{"formula": "zinc nickel oxide (Zn3NiO4)", "sg": "No. 8", "xc": "r2SCAN+U", "total magnetic moment per atom [μB per atom]": 0.00}
{"formula": "cesium silver palladium fluoride (CsAgPd2F6)", "sg": "No. 31", "xc": "r2SCAN", "total magnetic moment per atom [μB per atom]": 0.00}
{"formula": "manganese cobalt nickel carbide (MnCo2NiC)", "sg": "No. 123", "xc": "r2SCAN", "total magnetic moment per atom [μB per atom]": 1.54}
{"formula": "hafnium tantalum ruthenium antimonide (HfTaRu2Sb2)", "sg": "No. 122", "xc": "PBE", "total magnetic moment per atom [μB per atom]": 0.00}
{"formula": "Mn2O(SO4)", "sg": "I41/amd", "xc": "r2SCAN+U", "total magnetic moment per atom [μB per atom]": 0.00}
{"formula": "LiSrAlF6", "sg": "P312", "xc": "r2SCAN0", "total magnetic moment per atom [μB per atom]": 0.00}
{"formula": "Sr3BN3", "sg": "No. 123", "xc": "r2SCAN+rVV10", "total magnetic moment per atom [μB per atom]": 0.00}
{"formula": "Ti2TeCl4", "sg": "No. 15", "xc": "r2SCAN+U+rVV10", "total magnetic moment per atom [μB per atom]": 0.00}
{"formula": "HPO3", "sg": "No. 19", "xc": "r2SCAN+rVV10", "total magnetic moment per atom [μB per atom]": 0.00}
{"formula": "Ta2Pb15S3", "sg": "P-6m2", "xc": "r2SCAN+rVV10", "total magnetic moment per atom [μB per atom]": 0.00}
{"formula": "PbGeTe2", "sg": "No. 160", "xc": "PBE", "total magnetic moment per atom [μB per atom]": 0.00}
{"formula": "yttrium nickel palladium phosphide (YNi4PdP3)", "sg": "No. 63", "xc": "r2SCAN", "total magnetic moment per atom [μB per atom]": 0.00}
{"formula": "AgBiSeCl2", "sg": "Cmcm", "xc": "r2SCAN+rVV10", "total magnetic moment per atom [μB per atom]": 0.00}
{"formula": "ZnNi4O5", "sg": "R3m", "xc": "r2SCAN+U", "total magnetic moment per atom [μB per atom]": 0.00}
{"formula": "MnP (manganese phosphide)", "sg": "No. 198", "xc": "PBE", "total magnetic moment per atom [μB per atom]": 0.00, "experimental value": "MnP (MnP type, Pnma): saturation moment per atom = 0.65 μB (saturation magnetisation)"}
{"formula": "niobium manganese nickel antimonide (NbMnNi2Sb2)", "sg": "No. 115", "xc": "r2SCAN+rVV10", "total magnetic moment per atom [μB per atom]": 0.88}
{"formula": "copper chromium selenide (Cu2Cr5Se8)", "sg": "No. 6", "xc": "r2SCAN+rVV10", "total magnetic moment per atom [μB per atom]": 1.07}
{"formula": "Pb2Hg3CrO8", "sg": "P21/c", "xc": "r2SCAN+rVV10", "total magnetic moment per atom [μB per atom]": 0.00}
{"formula": "LiMnO2 (lithium manganese(III) oxide)", "sg": "No. 8", "xc": "r2SCAN+U", "total magnetic moment per atom [μB per atom]": 0.00}
{"formula": "lutetium magnesium scandium selenide (LuMgScSe4)", "sg": "No. 74", "xc": "r2SCAN", "total magnetic moment per atom [μB per atom]": 0.00}
{"formula": "CaPd5SiAs2", "sg": "Cmcm", "xc": "r2SCAN+rVV10", "total magnetic moment per atom [μB per atom]": 0.00}
{"formula": "iron cobalt boride (FeCo2B)", "sg": "No. 26", "xc": "PBE", "total magnetic moment per atom [μB per atom]": 1.11}
{"formula": "AgPO3", "sg": "I41", "xc": "PBE", "total magnetic moment per atom [μB per atom]": 0.00}
{"formula": "yttrium zirconium oxide (Y4Zr3O12)", "sg": "No. 2", "xc": "PBEsol", "total magnetic moment per atom [μB per atom]": 0.00}
{"formula": "LaBr2Cl", "sg": "No. 11", "xc": "r2SCAN+rVV10", "total magnetic moment per atom [μB per atom]": 0.00}
{"formula": "K2CdSiS4", "sg": "No. 59", "xc": "HSE06", "total magnetic moment per atom [μB per atom]": 0.00}
{"formula": "calcium rhodium antimonide (CaRhSb)", "sg": "No. 198", "xc": "r2SCAN", "total magnetic moment per atom [μB per atom]": 0.00}
{"formula": "TlAtF6", "sg": "No. 156", "xc": "r2SCAN", "total magnetic moment per atom [μB per atom]": 0.00}
{"formula": "lanthanum iridium hydride (LaIrH6)", "sg": "No. 216", "xc": "r2SCAN", "total magnetic moment per atom [μB per atom]": 0.00}
{"formula": "ZrZn", "sg": "Pm-3m", "xc": "r2SCAN", "total magnetic moment per atom [μB per atom]": 0.00}
{"formula": "LiTh2Co3 intermetallic", "sg": "No. 194", "xc": "r2SCAN", "total magnetic moment per atom [μB per atom]": 0.00}
{"formula": "lutetium hafnium tantalum oxide (LuHfTaO6)", "sg": "No. 8", "xc": "r2SCAN", "total magnetic moment per atom [μB per atom]": 0.00}